{"formula": "AlN(0001), with three F for every four top Al atoms", "case": "surface Al atom (bonded to 3 N, and to N of the adsorbate; 1.7 Å below the adsorbate-free surface's top heavy atom) beside intact adsorbed HNMe2, coverage 1.00 per nm²", "xc": "r²SCAN on r²SCAN+rVV10 geometries", "remark": "the slab has an unscreened polarization field; a bond of the surface opens", "Bader effective charge of aluminum in the ground state [e]": 2.40, "Bader charge on Al in the core-hole state, including the charge of the hole [e]": 2.65}